First-principles data

| Crystal | Space group | System | experiment | Theory | Remark | Electron affinity [eV] |
|---|---|---|---|---|---|---|
| GeBi2Se2Te2 | R3m | sheet, 1 layer | - | revTPSS | doubtful | 4.20 |
| Pt3SSe5 | - | freestanding sheet | - | PBEsol | doubtful | 4.45 |
| HgMg3S2Se2(11-20) slab | #156 | 6.2 Å thin film | - | LDA | - | 3.70 |
| GaAl2P2As(0 1 0) slab | #44 | 9.8 Å thin film | - | HSE06@PBE | - | 4.26 |
| Sc2AlN3 | P-3m1 | (10-10) surface, 8.1 Å film | - | PBE | - | 3.11 |
| W2SSe3 | #12 | freestanding sheet, 1-layer | - | rev-vdW-DF2 | doubtful | 3.96 |
| rutile magnesium fluoride(1 1 0) slab | - | 6.5 Å thin film | - | PBE | - | 3.00 |
| InGaSe2 | P63mc | sheet, 1 layer | - | PBE+D3(BJ) | doubtful | 4.22 |
| wurtzite MgO | P63mc | (11-20) surface, 9.9 Å film | MgO (rocksalt, Fm-3m): electron affinity 0.85 eV (300 K) | r²SCAN+D4 | - | 2.06 |
| karrooite (magnesium dititanate) | - | (0 0 1) surface, 4.9 Å thin film | - | PBE | - | 3.17 |
| BiSbSeTe2 | #12 | freestanding sheet, 2L | - | r²SCAN+D3(BJ) | - | 4.44 |
| ZrMoTeO8 | #156 | freestanding sheet, 2L | - | PBE | doubtful | 5.95 |
| Li3Bi | P63/mmc | (0001) surface, 16.9 Å film | - | PBEsol | - | 2.42 |
| CGeSi4 | Imm2 | (010) surface, 3.6 Å film | - | PBEsol | - | 4.21 |
| Y2ScInN4 | R3m | (11-20) surface, 8.4 Å film | - | LDA | - | 2.65 |
| silicon(0 0 1) slab | - | 10.9-Å-thick slab passivated with hydrogen | - | HSE06 | - | 3.57 |